1. WF6 adsorbed on hydroxylated monoclinic ZrO2(-111), with 2.3 terminal OH, 2.3 bridging OH and 2.3 H2O per nm², coverage 0.75 per nm², intact: r2SCAN+rVV10 (remark: partly dissociated, with a bond stretched by over 18%; a bond of the surface opens) shortest bond from adsorbate F to surface Zr 2.14 Å, shortest bond from adsorbate W to surface O 1.93 Å, shortest hydrogen bond (O-H···F, from the surface's H to the acceptor) 2.08 Å, largest change in W-F bond length on adsorption 0.365 Å